{"formula": "rhombohedral SnCdO3", "sg": "R3c", "xc": "HSE06", "VRH shear modulus G [GPa]": 81.59, "VRH Young's modulus [GPa]": 212.3, "elastic constant C11 [GPa]": 325.5, "elastic constant C12 [GPa]": 153.0, "elastic constant C13 [GPa]": 115.8, "elastic constant C33 [GPa]": 222.9}